First-principles data

WF6 adsorbed on Si-CH3-terminated a-SiO2 (4.1 Si-CH3 nm⁻²), molecular adsorption, coverage 0.69 nm⁻² by rev-vdW-DF2//r2SCAN+rVV10 (remark: not checked against measurements; one small patch, and a learned potential made the glass) => energy of adsorption, negative when adsorption is favorable -0.33 eV
W(CO)6 on the 2×1 reconstructed Si(100) surface terminated by one H per dimer atom, molecular adsorption, coverage 0.85 nm⁻² by ωB97M-V//r2SCAN+rVV10 (remark: not checked against measurements) => energy of adsorption, negative when adsorption is favorable -0.52 eV